First-principles data

GGA-PBE run on GaAs in P3m1, neutral Ga-on-As antisite, 36-atom cell finished: mean outward shift of the defect site's first shell of neighbours = -0.012 Å, largest shift of a host atom = 0.060 Å
GGA-PBE run on Al₃PAs₂ in #156, neutral As antisite on the P site (As_P), 24-atom cell finished: mean outward shift of the defect site's first shell of neighbours = 0.057 Å, largest shift of a host atom = 0.072 Å